First-principles data

Q: What does optB88-vdW//r2SCAN+rVV10 give for the reaction MoO2Cl2 → MoO2Cl* + Cl* at a full inhibitor layer of octylphosphonic acid (bound by OctPO3H2 → PC8H18O3* + ½ H2; 5.0 per nm²), less one molecule per cell, on bare TiN(100) (1.78 nm² cell) (remark: not checked against measurements; its electronic state is in doubt)?
A: The final-state energy with products adsorbed, relative to reactants at infinite separation is 0.05 eV.